Calculated properties

Within ωB97M-V//ωB97X-D3(BJ), VOCl$_2$⁻(g) → VOCl⁻(g) + Cl(g) (remark: not checked against measurements) is found to have a dissociation energy at 0 K of 5.19 eV.
the gas-phase dissociation SiH3(NHMe) → SiH3 + NHMe was studied in B2GP-PLYP-D3(BJ)//ωB97X-D3(BJ) (remark: not checked against measurements), where its bond dissociation energy at 0 K equals 4.04 eV.
Within r2SCAN meta-GGA, a Zn atom (bonded to 5 O at 2.01 to 2.18 Å) in amorphous oxide with a metal composition of In:Ga:Zn = 4:1:1 (pristine, quenched model 2) (remark: such values missed their lab check; a learned potential made the glass) is found to have a quadrupole coupling C_Q of ⁶⁷Zn of 26.5 MHz and a field-gradient asymmetry η of 0.14.
Within ωB97M-V//ωB97X-D3(BJ), gaseous ReMe4 (name: tetramethylrhenium) is found to have a ground-state spin multiplicity of 2.
Within rev-vdW-DF2, the band of the skeletal bend at C bonded to Mo and O (mixed with the skeletal bend at Mo bonded to five C and O; the 3rd highest in wavenumber of 4 such; one mode per cell) at the reacting site after the step Mo(CO)6 → Mo(CO)5* + CO on (101) surface of α-cristobalite SiO$_2$ with 4.9 Q³ silanols/nm² (lateral cell size 1.6 nm²) (remark: not checked against measurements; the product may have lower forms) is found to have an infrared intensity (per cell, field normal to the surface) of 0.5 km/mol.
the reaction CS⁺(g) → C(g) + S⁺(g) was studied in ωB97M-V//ωB97X-D3(BJ) (remark: not checked against measurements), where its dissociation energy at 0 K equals 6.27 eV.
interstitial F in a stack of orthorhombic Hf0.5Zr0.5O2 between TiN(111) electrodes with 5.6 more O per nm² (N = 6.3×10¹³ cm⁻², 2.4 Å from the electrode's outermost plane at interface 1) was studied in HSE06 hybrid DFT (remark: one site in one model; run without spin; not checked against measurements), where its formation energy at the electrode's Fermi level (against F2 molecules) equals -3.60 eV.
Within ωB97M-V//r2SCAN+rVV10, TiCl4 adsorbed on non-crystalline HfO$_2$ with 6.7 surface OH groups per square nanometer (lateral cell area: 1.19 nm²) (remark: not checked against measurements; includes a surface proton's move; one patch of a glass that a learned potential made; the adsorbed molecule has a nearly broken bond) is found to have a molecular adsorption energy (negative if bound) of -2.33 eV.
Within r2SCAN+rVV10, a shorted capacitor of polar (Pca21) Hf0.5Zr0.5O2 (001) on Ti-ended TiN(111) and under W(110) (8 cation planes thick, ordered alloy, rock-salt TiN and bcc W strained to fit the film, abrupt single-domain model, polarization counted from cubic fluorite, polarized away from the top interface, at the interface that the polarization points toward) (remark: not checked against measurements; the film became distorted at an interface; the film reconstructed here) is found to have an areal density of contacts from the film's O to the electrode's Ti of 22.7 per nm², a shortest length of contacts from the film's O to the electrode's Ti of 2.09 Å, a mean length of contacts from the film's O to the electrode's Ti of 2.18 Å, an areal density of contacts from the film's Hf to the electrode's Ti of 12.6 per nm², a shortest length of contacts from the film's Hf to the electrode's Ti of 2.87 Å and a mean length of contacts from the film's Hf to the electrode's Ti of 3.27 Å.
Within B3LYP-D4/C-PCM with no outer waters, aqueous [Hf(NH3)(OH)2(H2O)5]²⁺ (dodecahedral, singlet) is found to have a bond length from Hf to ammonia of 2.348 Å, a bond length from Hf to hydroxide of 2.017 Å, a shortest bond length from Hf to water of 2.300 Å and a longest bond length from Hf to water of 2.421 Å.
The reaction O-H* + Sn(NMe2)4 → O-Sn(NMe2)3* + HNMe2 (first ligand exchange) on hydroxylated bixbyite In2O3(111), with 3.4 bridging OH per nm² (1.78 nm² cell) was studied in transition-state theory on r2SCAN+rVV10 (remark: this method missed its lab check on barriers; a barrierless path may exist), where its log10 of the rate constant of crossing the barrier in s⁻¹ (from the adsorbed state, 100 °C) equals 11.5, its log10 of the rate constant of crossing the barrier in s⁻¹ (from the adsorbed state, 200 °C) equals 11.8, its log10 of the rate constant of crossing the barrier in s⁻¹ (from the adsorbed state, 300 °C) equals 12.0 and its log10 of the rate constant of crossing the barrier in s⁻¹ (from the adsorbed state, 400 °C) equals 12.2.
the surface reaction Mo((CH$_3$)$_3$CNH)(NH)(ads) → Mo(NH)(ads) + (CH$_3$)$_3$CNH(ads) on Mo/N-terminated β-Mo$_2$N(001) was studied in harmonic transition-state theory on rev-vdW-DF2 (remark: this method missed its lab check on barriers; no saddle was found on the path), where its log10 of the forward rate constant in s⁻¹ (200 °C) equals 1.5, its log10 of the forward rate constant in s⁻¹ (300 °C) equals 3.7 and its log10 of the forward rate constant in s⁻¹ (400 °C) equals 5.3.
Within scalar-relativistic CCSD(T), an isolated pair of neutral B and Y atoms (lowest electronic state found, spin-unrestricted) (remark: unlike r2SCAN's) is found to have a net number of unpaired spins (0.35 Å apart) of 0.00 and a net number of unpaired spins (1.8 Å apart) of 0.00.
the reaction C2* → 2 C* on Si/Ti-terminated C54-TiSi2(131) (axes a < b < c) was studied in harmonic transition-state theory on optB88-vdW//rev-vdW-DF2 (remark: the same calculation in rev-vdW-DF2 missed its lab check on barriers; the saddle has no imaginary mode on a rigid slab; the surface itself rearranges; a much lower path may exist), where its log10 of the forward rate constant in s⁻¹ (200 °C) equals -2.4, its log10 of the forward rate constant in s⁻¹ (300 °C) equals 0.3 and its log10 of the forward rate constant in s⁻¹ (400 °C) equals 2.2.
A Ga atom (neighbours O at 1.77, 1.88, 1.90 and 1.92 Å; nearest metal Ga at 2.79 Å; 2.38 Å from the defect) at an O vacancy holding two H (charge +1; as two H on metals; the missing O was bonded to 2 Ga and 1 Zn; nearest metals Ga at 2.0 Å, Zn at 2.0 Å, Ga at 2.4 Å, Zn at 3.1 Å and Ga at 3.2 Å) in non-crystalline Ga-Zn oxide of metal composition Ga:Zn = 1:1 was studied in HSE06 on r2SCAN geometries (remark: a learned potential made the glass; the structure isn't a minimum in HSE06; this form is never the stable one in HSE06), where its net s spin on the atom (in its PAW sphere) equals -0.001 electrons, its net p spin on the atom (in its PAW sphere) equals 0.000 electrons and its net d spin on the atom (in its PAW sphere) equals 0.002 electrons.
defect complex of an oxygen vacancy and an added hydrogen atom near the a-Al$_2$O$_3$/a-InGaZnO$_4$ heterointerface (at a depth of 0.4 Å in amorphous Al$_2$O$_3$ from interface 2) was studied in HSE06 hybrid DFT (remark: one site in one model; includes a wider rearrangement of the stack; an unsure charge correction; a lower structure may be missing; the passivant doesn't stay bonded at the defect; not checked against measurements), where its binding energy (positive if bound) relative to interstitial H 5.2 Å into the amorphous Al2O3 (Fermi level at the VBM of amorphous InGaZnO4) equals 0.68 eV and its binding energy (positive if bound) relative to interstitial H 5.2 Å into the amorphous Al2O3 (Fermi level at the CBM of amorphous InGaZnO4) equals 0.68 eV.
Within r2SCAN + Boltzmann transport, L12 Al3Lu(111) under a thin melt-quenched Al2O3 layer (50 atoms/nm² layer, averaged over 2 samples, 120 Å² surface cell) (remark: this method missed its lab check on pure metals; a learned potential made the layer) is found to have a diffuseness 1 - p of electron scattering (share of drift momentum lost, 0 if specular) of 0.870 and an added resistivity times thickness per surface of a thick film of 19.11 μΩ cm nm.
An O atom (bonded to 3 In and 1 Ga; 2.94 Å from the defect) at an O vacancy (charge 0; the missing O was bonded to 2 In and 1 Ga; nearest metals Ga at 1.6 Å, In at 1.9 Å, In at 2.6 Å, In at 3.5 Å and In at 3.7 Å) in amorphous oxide with a metal composition of In:Ga:Zn = 3:1:1 was studied in r2SCAN meta-GGA (remark: not checked against measurements; a learned potential made the glass; it may ionize in a larger cell; with the core hole its sign may differ), where its initial-state O 1s binding-energy shift (relative to its element's mean in the defect-free film) equals -0.07 eV and its initial-state O 1s binding-energy shift (relative to the same atom without the defect) equals 0.02 eV.
A Zn atom (bonded to 4 O at 1.89 to 2.15 Å) in amorphous oxide with a metal composition of In:Ga:Zn = 2:2:1 (pristine, quenched model 5) was studied in r2SCAN meta-GGA (remark: such values missed their lab check; a learned potential made the glass; the sign means little, as η is near 1), where its quadrupole coupling C_Q of ⁶⁷Zn equals 20.3 MHz and its field-gradient asymmetry η equals 0.91.
Within rev-vdW-DF2//r2SCAN+rVV10, the reaction O-H* + MoCl5 → O-MoCl4* + HCl at a full inhibitor layer of (dimethylamino)trimethylsilane (bound by SiMe3(NMe2) + H* → SiC3H9* + C2H7N; 2.8 per nm²) on native copper oxide modeled as Cu$_2$O(100) with 5.6 bridging OH nm⁻² (lateral cell area: 1.43 nm²) (remark: not checked against measurements) is found to have a reaction energy (from the separated reactants to the separated products) of 0.75 eV.
Within HSE06 (relaxed in HSE06), interstitial molecular O$_2$ in amorphous InGaZnO$_4$ quenched at 3 K/ps (relative to gas-phase O$_2$ with the Fermi level at the bottom of the conduction band, in the configuration beside a void that for defect charge 0 is triplet O$_2$, one oxygen atom bonded to zinc at 2.43 Å and the other to no metal) (remark: a learned potential made the glass; not checked against measurements, and a related check on crystals missed; without dispersion; one site in one model; includes a lasting rearrangement of the glass) is found to have a formation energy (charge 0) of 1.10 eV.
Within harmonic transition-state theory on rev-vdW-DF2, the reaction O2* → 2 O* on Al-terminated RuAl(100) precovered with 16.7 O per nm² (simulation cell of 1.07 nm² in the surface plane) (remark: this method missed its lab check on clean surfaces' barriers; the layer has a lower arrangement that the search missed; the barrier may be too high, as the path starts above the reactants' lowest state; the surface itself rearranges; counts from the reactant's rearranged layer; the top may be too high, as its layer is in a higher form than the reactant's; any barrier to entering the layer is left out; no saddle was found on the path) is found to have a log10 of the reaction probability per collision from the gas (300 °C, if the layer doesn't block it) of 0.0.
An Au–Te defect pair (Au$_{Si}$–Te$_{Si}$) in diamond cubic Si (net spin moment: 1 μB for charge 0, 0 μB for charge -1) was studied in r2SCAN + one-dimensional multiphonon theory with HSE06 coupling (remark: the carrier changes its orbital on the way; from an extrapolated curve; other routes probably dominate; such values missed their lab check badly, and real capture can be far faster), where its direct multiphonon capture cross-section at 300 K (hole capture at charge -1) equals 6.9e-23 cm².
the reaction of SiCl$_3$-Cl with F⁻ in water that breaks the Si–Cl bond (associative pathway, 3 additional explicit waters, etchant concentration 1 mol/L) was studied in LC-ωPBE-D3(BJ)/SMD//B3LYP-D4 (remark: this method missed its lab check; the change with temperature is unreliable; rough, as its top isn't a saddle), where its log10 of the Eyring rate per bond in s⁻¹ (80 °C, 1 mol/L of etchant) equals 4.7.
a lone Si ad-atom on Ag(111) was studied in r2SCAN+rVV10, where its distance to the nearest Ag atom (at the easiest hop's saddle) equals 2.40 Å, its height above the clean surface's outermost atom (at the easiest hop's saddle) equals 1.72 Å, its Bader charge (at the easiest hop's saddle) equals 0.29 e and its magnitude of its Hirshfeld spin moment (at the easiest hop's saddle) equals 0.00 μB.
Within harmonic transition-state theory on r2SCAN+rVV10//rev-vdW-DF2, the reaction Ir(MeCp)(chd)* → Ir(chd)* + (MeCp)* on Ir(211) (chd: 1,3-cyclohexadiene) (remark: the same calculation in rev-vdW-DF2 missed its lab check on barriers) is found to have a log10 of the forward rate constant in s⁻¹ (200 °C) of 3.7, a log10 of the forward rate constant in s⁻¹ (300 °C) of 5.3, a log10 of the forward rate constant in s⁻¹ (400 °C) of 6.5, a log10 of the backward rate constant in s⁻¹ (300 °C, per site at unit coverages) of -7.5 and a log10 of the reaction probability per collision from the gas (300 °C) of 0.0.
Within r2SCAN-D4/SMD//B3LYP-D4, the aqueous cleavage of the Ga-O bond of Ga(OH)2(H2O)-OZn(OH)(H2O)2 (a cluster model of an oxide of In, Ga, Zn or Sn, such as IGZO or ITO) by F⁻ (1 M etchant, 3 more waters treated explicitly, bond from the metal to the incoming group forms first) (remark: this method missed its lab check; the metal has fewer neighbors than in many solids, so may react far more easily than its film; the metal may hold too few waters; ωB97M-V's barriers on metals are below measured ones; forms with a further bridge, which can be much lower, were left out) is found to have a Gibbs energy barrier at 25 °C (largest rise from the reactants or any minimum reached first) of 25.9 kJ/mol and a log10 of the Eyring rate per bond in s⁻¹ (25 °C, 1 mol/L of etchant) of 8.3.
Ni interstitial at the c-screw threading dislocation of gallium nitride (GaN) in P6$_3$mc (b = [0001], line direction [0001], lowest-energy core found, one defect every 10.4 Å along the line) was studied in r2SCAN meta-GGA, where its distance from Ni to its nearest atom (at the core, charge +1) equals 1.77 Å, its Löwdin charge of Ni (at the core, charge +1) equals 0.86 e, its Hirshfeld moment of Ni (at the core, charge +1) equals 0.46 μB, its distance of its best site from the core's centre (charge +1) equals 0.2 Å and its excess Voronoi volume of its best site in the clean core (charge +1) equals 0.2 %.
Within HSE06 ΔSCF on r2SCAN geometries, an O atom (of a hydroxyl; neighbours Zn at 2.01 Å (which has 4 O), Zn at 2.26 Å (5 O), In at 2.32 Å (6 O); H at 0.970 Å; 0.97 Å from the defect) at interstitial H (charge -1; as a hydroxyl; nearest metals Zn at 2.3 Å, Zn at 2.5 Å, Zn at 2.7 Å, In at 2.7 Å and In at 2.8 Å) in amorphous oxide with a metal composition of In:Ga:Zn = 4:2:3 (remark: a learned potential made the glass; it may ionize in a larger cell; metals trap two of the electrons, and in HSE06 such forms are almost never as stable as charge +1; without the cell's charged background, about 0.2 eV higher per unit of positive charge) is found to have a core-level O 1s binding-energy shift (relative to its element's mean in the defect-free film) of 1.60 eV.
Within scalar-relativistic r2SCAN, a neutral Ge atom interacting with a neutral Sn atom in vacuum (lowest-energy electronic solution found, vs. two non-interacting atoms) (remark: not checked against measurements) is found to have an interaction energy (0.7 Å apart) of 764.4 eV, an interaction energy (0.8 Å apart) of 469.1 eV, an interaction energy (0.9 Å apart) of 285.9 eV, an interaction energy (1 Å apart) of 174.3 eV, an interaction energy (1.1 Å apart) of 107.8 eV and an interaction energy (1.2 Å apart) of 67.76 eV.
Within detailed balance with unit sticking on rev-vdW-DF2, the SiF$_2$ adsorbate on the Si/Ti-terminated Ti$_5$Si$_3$(0001) facet (remark: this method missed its lab check on binding energies; the program warned about an electronic state) is found to have a log10 of the desorption rate constant in s⁻¹ (200 °C) of -10.4, a log10 of the desorption rate constant in s⁻¹ (300 °C) of -5.5 and a log10 of the desorption rate constant in s⁻¹ (400 °C) of -2.2.
Within LAK on r2SCAN geometries, a Ga atom (bonded to 4 O; 2.71 Å from the defect) at interstitial H (charge -1; as a hydroxyl; nearest metals Zn at 2.4 Å, In at 2.7 Å, Ga at 2.7 Å, Zn at 2.7 Å and In at 2.8 Å) in amorphous oxide with a metal composition of In:Ga:Zn = 1:3:2 (remark: such values missed their lab check; a learned potential made the glass; metals trap two of the electrons, and in HSE06 such forms are almost never as stable as charge +1; includes a lasting rearrangement of the glass) is found to have a quadrupole coupling C_Q of ⁷¹Ga of 10.9 MHz.